DFT results

amorphous InGaZnO4 of low density (5.24 g/cm³), O atom (bonded to 3 In; 1.59 Å from the defect) at interstitial H (charge -1; as a hydroxyl; nearest metals Ga at 2.5 Å, In at 2.6 Å, In at 2.8 Å, In at 2.8 Å and In at 3.1 Å) | r²SCAN (remark: such values missed their lab check; a learned potential made the glass; metals trap two of the electrons, and in HSE06 such forms are almost never as stable as charge +1) | NQCC C_Q for ¹⁷O 1.87 MHz | asymmetry ηQ of the quadrupole coupling tensor 0.26